Simulation summary

Within PBEsol ΔSCF on r2SCAN+rVV10 geometries, a surface W atom (bonded to 10 W, and to Si and Cl of the adsorbate; 0.1 Å above the adsorbate-free surface's top heavy atom) beside reacted SiCl2 (split into ClSi (on W) and Cl (on W)) on bare W(110) (coverage 0.88 per nm²) (remark: its lab check passed, but had no case like this; other products may be lower) is found to have an E$_{B}$(W 4f7/2) (E$_{F}$ = 0, calibrated to one experimental line) of 31.22 eV and a W 4f7/2 relative binding energy (substrate line set to zero) of -0.17 eV.
A W atom (bonded to 10 W at 2.59 to 3.18 Å, 1 Si at 2.68 Å and 1 Hf at 3.34 Å; bonded to the added Si; in the electrode's outer plane) at Si on Hf's site (2.0 Å into the monoclinic HfO2(010) from the electrode's outer plane) in a stack of monoclinic HfO$_{2}$(010) film with W(110) top and bottom electrodes and 5.6 × 10¹⁴ cm⁻² of extra oxygen was studied in PBEsol ΔSCF on r2SCAN geometries (remark: atoms' shifts narrowly missed their lab check; one small model of the interface; includes a wider rearrangement of the stack), where its W 4f7/2 core-electron binding energy (CEBE) from the Fermi level, with one-line calibration to experiment equals 30.70 eV, its E$_{B}$(W 4f) − mean E$_{B}$(W 4f, defect-free electrode interior) equals -0.44 eV, its W 4f binding energy shift due to initial-state effects, relative to the line averaged over the electrode interior before the defect is introduced equals -0.34 eV and its final-state (FS) part of the tungsten 4f photoemission shift from the average line inside the electrode before the defect is introduced equals -0.10 eV.